Computed values

With r²SCAN-D4/SMD//B3LYP-D4 with 12 explicit outer waters, we obtain for ligand substitution in aqueous medium ([WO(OH)3(H2O)2] + C2H5NO2 ⇄ [WO(C2H4NO2)(OH)2(H2O)] + 2 H2O) (ligand, in any protonation state: glycinate) (remark: not checked against measurements, and ωB97M-V/SMD's mean absolute error on binding constants is 2.5 log units) a log10 of the equilibrium constant at 25 °C of 0.4. Calculations on the aqueous ligand substitution [Pt(NH3)(OH)4(H2O)] + NH3 → [Pt(NH3)2(OH)4] + H2O with ωB97M-V/C-PCM//B3LYP-D4 with no outer waters (remark: not checked against measurements, and ωB97M-V/SMD's mean absolute error on binding constants is 9.3 log units) yield a log10 of the equilibrium constant at 25 °C of 12.0. Calculations on the aqueous ligand substitution [CrO2(OH)2] + C2H5NO2 → [CrO3(C2H5NO2)] + H2O (ligand, in any protonation state: glycinate) with r²SCAN-D4/SMD//B3LYP-D4 with no outer waters (remark: not checked against measurements, and ωB97M-V/SMD's mean absolute error on binding constants is 9.3 log units) yield a log10 of the equilibrium constant at 25 °C of 2.9. Calculations on the aqueous ligand substitution [Hf(OH)4(H2O)2] + C4H7NO4 → [Hf(C4H5NO4)(OH)2(H2O)3] + H2O (ligand, in any protonation state: iminodiacetate) with PBE0-D3(BJ)/SMD//B3LYP-D4 with 12 explicit outer waters (remark: not checked against measurements, and ωB97M-V/SMD's mean absolute error on binding constants is 2.5 log units) yield a log10 of the equilibrium constant at 25 °C of 9.0.